Task: estimate the r2SCAN+rVV10 result for polar orthorhombic (Pca21) HfO2 with La on 6.25% of the cation sites and Nb on 6.25% of the cation sites ((001) film at 0% biaxial strain, one quasi-random Hf28La2Nb2O64 cell, uniform polarization reversal with oxygen crossing the cation planes, through Pbcm) (remark: this method missed its lab check; real films switch at far lower fields).
Answer: ideal coercive field from the steepest point of the switching energy profile, forward 17.0 MV/cm and intrinsic coercive field for backward switching, from the steepest slope of the energy path 16.3 MV/cm

Q: What does DFT (LDA) give for HfO2 (polar orthorhombic Pca2₁) doped with Y on 6.25% of the cation sublattice and charge-balanced by vacancies on 1.56% of O sites (uniform switching through the tetragonal structure, (111) film, ε_biax = 0%, one quasirandom Hf30Y2O63 cell) (remark: the same calculation in r2SCAN+rVV10 missed its lab check; real films switch at far lower fields)?
A: The ideal coercive field from the steepest point of the switching energy profile, forward is 13.7 MV/cm and the intrinsic coercive field for backward switching, from the steepest slope of the energy path is 12.5 MV/cm.